Relaxed structures from a DFT study of these cases:
- rock-salt CaO with 2 Sr for Ca in 16 formula units; one quasi-random cell, stress-free
- rock-salt SrO; stress-free

They can include metastable forms, forms that only their symmetry keeps from distorting, and reference structures, such as a clean host or a free molecule. Many lattices were held, and may come from another functional. Learned potentials proposed many of the starting structures, and made any amorphous part.

A crystal, started in the rock salt structure (Ca7SrO8), relaxed in PBEsol with the lattice free:
{"group": "Fmmm", "cell": {"a": 9.627, "b": 13.607, "c": 13.622}, "sites": [["Ca", "8h", 0, 0.1236, 0], ["Ca", "16j", 0.25, 0.25, 0.1266], ["Ca", "16m", 0, 0.1249, 0.2486], ["Ca", "16n", 0.2467, 0, 0.1266], ["O", "8i", 0, 0, 0.1249], ["O", "8i", 0, 0, 0.3677], ["O", "16k", 0.25, 0.125, 0.25], ["O", "16m", 0, 0.2467, 0.1285], ["O", "16o", 0.2431, 0.1249, 0], ["Sr", "8h", 0, 0.1261, 0.5]]}

A crystal, started in the rock salt structure (Ca7SrO8), relaxed in r2SCAN+rVV10 with the lattice free:
{"group": "Fmmm", "cell": {"a": 9.653, "b": 13.644, "c": 13.66}, "sites": [["Ca", "8h", 0, 0.1236, 0], ["Ca", "16j", 0.25, 0.25, 0.1266], ["Ca", "16m", 0, 0.1249, 0.2486], ["Ca", "16n", 0.2467, 0, 0.1266], ["O", "8i", 0, 0, 0.1249], ["O", "8i", 0, 0, 0.3676], ["O", "16k", 0.25, 0.125, 0.25], ["O", "16m", 0, 0.2466, 0.1285], ["O", "16o", 0.243, 0.125, 0], ["Sr", "8h", 0, 0.126, 0.5]]}

A crystal, started in the rock salt structure (Ca7SrO8), relaxed in LDA with the lattice free:
{"group": "Fmmm", "cell": {"a": 9.511, "b": 13.443, "c": 13.459}, "sites": [["Ca", "8h", 0, 0.1236, 0], ["Ca", "16j", 0.25, 0.25, 0.1266], ["Ca", "16m", 0, 0.1249, 0.2486], ["Ca", "16n", 0.2467, 0, 0.1266], ["O", "8i", 0, 0, 0.1249], ["O", "8i", 0, 0, 0.3674], ["O", "16k", 0.25, 0.125, 0.25], ["O", "16m", 0, 0.2466, 0.1286], ["O", "16o", 0.2429, 0.1249, 0], ["Sr", "8h", 0, 0.126, 0.5]]}
